DFT results

Q: What does PET-OMat-S (machine-learned potential) give for Y3ScGeBiSe2 [Pm]?
A: The shear modulus (VRH average) is 34.93 GPa, the Young's modulus E in the Hill approximation is 88.42 GPa, the Poisson's ratio from the Hill-averaged bulk and shear moduli is 0.266, the aggregate compressional wave velocity VP is 4.244 km/s, the transverse sound velocity vt of the polycrystalline aggregate is 2.397 km/s and the Debye temperature from elastic constants is 269.2 K.

Task: estimate the MEAM (force field) result for Ca [I4/mmm] (remark: doubtful).
Answer: shear modulus (VRH average) 14.63 GPa, Young's modulus E in the Hill approximation 34.60 GPa, c11 29.72 GPa, c12 12.34 GPa, c44 20.75 GPa and Poisson's ratio from the Hill-averaged bulk and shear moduli 0.182
When Ca (Fm-3m) is measured, the shear modulus is 7.38 GPa, the Young's modulus is 20.6 GPa and the Poisson's ratio is 0.31 (348 K).